{"formula": "orthorhombic SrLu2O4", "sg": "#62", "case": "ion: Sb3+", "xc": "r2SCAN with spin-orbit coupling, ΔSCF", "Stokes shift of Sb³⁺ [eV]": 1.41}